{"formula": "InSbSeS2", "sg": "P3m1, no. 156", "xc": "optB86b-vdW", "volume [Å3/atom]": 24.7}